When the etch step (*Si)2(*SiH)Si• + BCl3(g) → (*Si)2(*SiH)SiCl + BCl2(g) (the dangling bond taking Cl from BCl3) on H-terminated Si(100)-(2×1) (one H per dimer atom) (1.18 nm² slab model) is calculated with r2SCAN+rVV10, the Si-Cl distance at the transition state (a bond that the reaction forms) is 2.15 Å and the scissile Cl–B bond length in the transition structure is 2.29 Å. When the etch step (*O)3SiF + HCl(g) → (*O)2SiClF + *OH (HCl breaking the Si-O back bond) on α-quartz SiO2(10-10) with 7.6 vicinal silanols per nm² (1.31 nm² cell) is calculated with r2SCAN+rVV10, the Si-Cl distance at the transition state (a bond that the reaction forms) is 2.64 Å, the O-H distance at the transition state (a bond that the reaction forms) is 1.02 Å, the scissile Cl–H bond length in the transition structure is 1.96 Å and the scissile Si–O bond length in the transition structure is 1.81 Å.